Simulation summary

crystal, functional, remark, result
Cmc21 Si2N2O(110) on Fm-3m TaC(100), r²SCAN+rVV10, this method missed its lab check, bulk static ε_zz of the film material (z along the film normal) 5.92; surface-normal component of the film material's bulk electronic dielectric tensor 3.20
zircon-type TbPO₄ (100) covered by face-centered cubic Rh (110), r²SCAN+rVV10, -, minimum interfacial distance 2.07 Å; interface dipole potential step ΔV -0.03 eV
AgMg(110) on MgSiN2(100) (β-NaFeO2 structure), r²SCAN+rVV10, -, interfacial distance 2.11 Å
orthorhombic ZnGeN₂ (010) covered by cubic C (100), r²SCAN+rVV10, -, minimum interfacial distance 1.28 Å
cubic Si (111) covered by inverse perovskite Ti₃InN (111), r²SCAN+rVV10, -, minimum interfacial distance 2.50 Å
"C₄₉-TiSi₂/Si (110) contact, with segregated Se", r2SCAN, -, interfacial energy σ 1.18 J m⁻²
PdH on O-terminated diamond(110), r²SCAN with HSE06 band edges, this method failed its lab check, electron barrier height 4.25 eV; hole barrier height 1.05 eV
NaNbO3/KNbO3 on NaNbO3(001), a dielectric-dependent hybrid + spin-orbit coupling, this method failed a lab check: barrier for electrons, conduction-band edge of KNbO₃ above that of NaNbO₃ -0.453 eV
tetragonal TiAl₃ (001) covered by hexagonal VP (10-10), r²SCAN+rVV10, -, ideal work of separation 3.29 J m⁻²; minimum interfacial distance 2.35 Å; contact potential 0.59 eV
cubic Ge (111) covered by cubic CaF₂ (111), r²SCAN+rVV10, -, minimum interfacial distance 3.33 Å
Fm-3m NbC(100) on Cmc21 Rb2S3(110), r²SCAN+rVV10, -, minimum interfacial distance 2.68 Å; interface dipole potential step ΔV 1.15 eV
cubic FeRh (111) covered by hexagonal C (0001), r²SCAN+rVV10, -, ideal work of separation 0.58 J m⁻²; minimum interfacial distance 2.56 Å; contact potential 0.17 eV
tetragonal InGaP₂ (100) [zincblende (110)] covered by delafossite PtCoO₂ (01-12), r²SCAN+rVV10, -, minimum interfacial distance 1.72 Å; interface dipole potential step ΔV 0.34 eV
"β-AlInₓGa₁₋ₓO₃ (x = 0.25)/β-AlGaO₃ heterostructure, (010) orientation, at the in-plane lattice constant of β-AlIn₀.₂₅Ga₀.₇₅O₃", a dielectric-dependent hybrid + spin-orbit coupling, this method failed a lab check: barrier for holes, valence-band edge of β-AlIn₀.₂₅Ga₀.₇₅O₃ above that of β-AlGaO₃ -0.066 eV
cubic ZnTe (110) covered by orthorhombic SrCaGe (100), r²SCAN+rVV10, -, ideal work of separation 1.30 J m⁻²; minimum interfacial distance 2.29 Å; interface dipole potential step ΔV -2.36 eV
monoclinic TiS₃ (001) covered by orthorhombic Hf₃AlN (021), r²SCAN+rVV10, this method failed a lab check: work of separation, ideal work of separation 2.69 J m⁻²
hexagonal YSi₂ (10-10)/cubic CdS (110) interface, r²SCAN+rVV10 with HSE06 band edges, this method failed a lab check: a barrier's change between two metals on one substrate, electron barrier height 0.23 eV; hole barrier height 1.88 eV
orthorhombic YF₃ (010) covered by tetragonal PdHg (111), r²SCAN+rVV10, -, minimum interfacial distance 2.44 Å; interface dipole potential step ΔV 0.46 eV
P-3m1 Zr5Te6(10-11) on I4/mmm Ba2ZrO4(001), r²SCAN+rVV10 with HSE06 band edges, this method failed a lab check: a barrier's change between two metals on one substrate, electron barrier height 2.02 eV; hole barrier height 2.59 eV
zircon-type ThSiO₄ (110) covered by cubic NbC (100), r²SCAN+rVV10, this method failed a lab check: work of separation, ideal work of separation 1.05 J m⁻²
SiO₀.₄₄N₁.₀₄ on GaN, r2SCAN, a learned potential made the glass, volumetric mass density of the gate dielectric 2.609 g/cm³; ion-clamped dielectric constant of the insulator 3.225
cubic ZrO₂ (110) covered by cubic AlAs (110), r²SCAN+rVV10, -, ideal work of separation 1.19 J m⁻²; minimum interfacial distance 1.72 Å; interface dipole potential step ΔV 2.52 eV
MoRh₃/H-terminated diamond (001) contact, r2SCAN, -, interfacial energy σ 2.79 J m⁻²
orthorhombic perovskite CaMnO₃ (010) covered by cubic ZnS (100), r²SCAN+rVV10, -, ideal work of separation 1.47 J m⁻²; minimum interfacial distance 2.02 Å; interface dipole potential step ΔV -0.97 eV